{"formula": "GeO2 on Ge(001)", "case": "interstitial H (charge +1; 1.7 Å into the amorphous GeO2 from the interface; nearest its centre are H at 0.0 Å, O at 1.0 Å and O at 1.7 Å) in a stack", "xc": "PBEsol on HSE06 geometries", "remark": "atoms' shifts narrowly missed their lab check; one small model of the interface", "defect-induced Ge 2p BE shift without final-state effects (mean of 2 atoms 3.0 Å from the defect center) [eV]": 0.50, "initial-state Ge 2p binding energy shift due to the defect, for a single atom 3.1 Å from the defect centre [eV]": 0.36, "initial-state O 1s binding energy shift due to the defect, for a single atom 3.2 Å from the defect centre [eV]": 0.38, "defect-induced initial-state O 1s binding-energy shift for one atom 3.3 Å from the defect center (lower-valued of 2 site types at that distance) [eV]": 0.35, "defect-induced O 1s BE shift without final-state effects (one atom 3.3 Å from the defect center, higher signed value of the 2 site types there) [eV]": 0.50, "initial-state O 1s binding energy shift due to the defect, for a single atom 3.5 Å from the defect centre [eV]": 0.36}